Within r2SCAN+rVV10 with HSE06 band edges, a film of α-CaF₂(110) on orthorhombic Sc₂S₃(001) is found to have a valence band offset of CaF₂ with respect to Sc₂S₃ of -5.60 eV and a conduction band offset of CaF₂ with respect to Sc₂S₃ of 1.96 eV.
Within r2SCAN+rVV10 with HSE06 band edges, monolayer SnSe2 on Ti3C2Cl2 (remark: this method failed a lab check: a barrier's change between two contacts, against spectra) is found to have an n-SBH of 0.19 eV and a p-SBH of 1.245 eV.
a film of tetragonal SrS₂(112) on tetragonal AgGaS₂(101) was studied in r2SCAN+rVV10 with HSE06 band edges, where its valence band offset of SrS₂ with respect to AgGaS₂ equals 0.54 eV and its conduction band offset of SrS₂ with respect to AgGaS₂ equals 0.65 eV.
the a-Ta₀.₉Sn₀.₁O₂.₄₅–GaN interface was studied in r2SCAN with hybrid band edges (remark: a learned potential made the glass), where its valence-edge offset (barrier for holes) equals 1.259 eV.
Within HSE06 with r2SCAN's spin-orbit shift, monolayer WTeS stacked on monolayer MoSSe is found to have a calculated band gap E_g of MoSSe of 1.938 eV and a calculated band gap E_g of WTeS of 1.649 eV.
Within r2SCAN+rVV10, the cubic C(111)/trigonal CaCd₂As₂(0001) interface is found to have a minimum distance across the interface d_min of 2.15 Å.
V-terminated SrVO₃(001) (cubic perovskite type) with a V(110) overlayer was studied in r2SCAN+rVV10, where its interface separation energy equals 3.87 J/m², its work of adhesion (capped at twice the metal surface energy) equals 3.87 J/m², its wetting angle equals 71 degrees and its interlayer distance at the interface equals 1.39 Å.
Within r2SCAN+rVV10 with HSE06 band edges, a film of rhombohedral CuRhO₂(101̄4) on orthorhombic CaSO₄(100) is found to have a valence band offset of CuRhO₂ with respect to CaSO₄ of 2.39 eV and a conduction band offset of CuRhO₂ with respect to CaSO₄ of -3.54 eV.
Within r2SCAN with HSE06 band edges, TiSb/3C-SiC(100) (remark: this method failed its lab check) is found to have an n-SBH of 0.40 eV and a p-SBH of 1.83 eV.
Within r2SCAN+rVV10 with HSE06 band edges, a film of tetragonal AlGaAs₂(100) [zincblende (110)] on orthorhombic GdScO₃(001) (remark: 4f levels left out) is found to have a valence band offset of AlGaAs₂ with respect to GdScO₃ of 2.76 eV and a conduction band offset of AlGaAs₂ with respect to GdScO₃ of -1.77 eV.
IrSi/Si(100), with segregated Al was studied in DFT (r2SCAN), where its interface energy E_int equals 1.08 J/m².
Within r2SCAN+rVV10, the tetragonal WSi₂(001)/cubic ZrN(100) interface is found to have a work of separation per unit area of 3.15 J/m², a minimum distance across the interface d_min of 1.83 Å and a contact potential difference Φ(WSi₂) − Φ(ZrN) of 2.38 eV.
a film of chalcopyrite MgGeAs₂(110) on cubic Ge(110) was studied in hybrid DFT (HSE06) (remark: not checked against measurements), where its valence band offset of MgGeAs₂ with respect to Ge equals -0.89 eV and its conduction band offset of MgGeAs₂ with respect to Ge equals -0.07 eV.
Within DFT (r2SCAN), substitutional Pt on the Ti site at the C54-TiSi₂(010)/Si(001) interface (1.35×10¹⁴ per cm²) (remark: another sort of site lies lower; an idealized interface; this method failed its lab check) is found to have a ΔΦ_Bn (doped − undoped) of 0.04 eV.
Within r2SCAN+rVV10 with HSE06 band edges, a film of monoclinic Y₂SiO₅(101̄) on zircon-type HfSiO₄(100) is found to have a valence band offset of Y₂SiO₅ with respect to HfSiO₄ of 0.35 eV and a conduction band offset of Y₂SiO₅ with respect to HfSiO₄ of -0.38 eV.
Within r2SCAN+rVV10, Al(001) on AlN(10−10) (wurtzite structure) is found to have an interlayer distance at the interface of 2.07 Å.